First-principles data

PBEsol run on BaCaZn2Ge2 (P-3m1), (11-20) surface, 6.5 Å film (remark: doubtful: the average over energy may be far from the value at the Fermi level itself, and can even change the other way) finished: density of states N(E) averaged over approximately EF ± 0.2 eV = 0.410 states/eV per atom
PBEsol run on CrRh(110) surface (P4/mmm), 9.2 Å thick film (remark: doubtful) finished: density of states N(E) averaged over approximately EF ± 0.2 eV = 1.357 states/eV per atom, spin polarisation near the Fermi level = 7.66 %, max. atomic spin moment ms = 2.413 μ_B
r²SCAN run on Ti2WCo3Ge3 (Amm2), (010) surface, 5.2 Å film finished: density of states N(E) averaged over approximately EF ± 0.2 eV = 0.593 states/eV per atom, spin polarisation near the Fermi level = 24.21 %, max. atomic spin moment ms = 1.581 μ_B
mBEEF run on Nb2VAu2 (I4/mmm) finished: density of states N(E) averaged over approximately EF ± 0.2 eV = 0.716 states/eV per atom